We ran hybrid DFT (HSE06) on C$_\text{O}$–Mg$_\text{Hf}$ in monoclinic HfO$_{2}$ (charge 0, spin 1, on the O site with 3 Hf at a mean 2.08 Å, about C1 symmetry, nucleus: O with 4 Hf at 2.10 to 2.28 Å, 2.59 Å from the atom with the most spin) (remark: the ground state is unsure) and found that its isotropic ¹⁷O hyperfine coupling a is -13.4 MHz, its axial ¹⁷O hyperfine coupling b (A∥ = a + 2b) is -3.08 MHz, its quadrupole coupling eQVzz/h of ¹⁷O is -0.96 MHz, its field-gradient asymmetry η is 0.31, its net spin on the atom (in its Voronoi cell) is 0.045 electrons and its net s spin on the atom (in its PAW sphere) is 0.003 electrons. We ran r2SCAN on HSE06 geometries on Zn on Al's site next to a vacancy of O in alpha-Al2O3 in R-3c (charge +2, spin 1/2, about C1 symmetry, nucleus: O with 4 Al at 1.86 to 1.98 Å, 2.69 Å from the atom with the most spin, mean of 2 alike) (remark: in a test radical the isotropic part was over 25% off the all-electron value) and found that its isotropic ¹⁷O hyperfine coupling a is -4.60 MHz and its axial ¹⁷O hyperfine coupling b (A∥ = a + 2b) is -5.28 MHz. We ran PBEsol on HSE06 geometries on Ti$_\text{Zr}$–v$_\text{O}$ in monoclinic ZrO$_{2}$ (charge +1, spin 1/2, on the O site with 3 Zr at a mean 2.09 Å, about C1 symmetry, nucleus: O with 1 Ti at 2.12 Å and 3 Zr at 2.14 to 2.25 Å, 2.12 Å from the atom with the most spin) and found that its isotropic ¹⁷O hyperfine coupling a is -3.34 MHz, its axial ¹⁷O hyperfine coupling b (A∥ = a + 2b) is -2.66 MHz, its quadrupole coupling eQVzz/h of ¹⁷O is 0.27 MHz and its net spin on the atom (in its Voronoi cell) is 0.016 electrons. When Al on Ge's site in α-quartz GeO2 in P3121 (charge +1, spin 1, about C2 symmetry, nucleus: O with 2 Ge at 1.72 to 1.76 Å, 2.74 Å from the atom with the most spin, mean of 2 alike) is calculated with hybrid DFT (HSE06), the isotropic ¹⁷O hyperfine coupling a is -2.20 MHz, the axial ¹⁷O hyperfine coupling b (A∥ = a + 2b) is -3.89 MHz, the quadrupole coupling eQVzz/h of ¹⁷O is -7.52 MHz, the field-gradient asymmetry η is 0.44, the net spin on the atom (in its Voronoi cell) is 0.040 electrons and the net s spin on the atom (in its PAW sphere) is 0.001 electrons.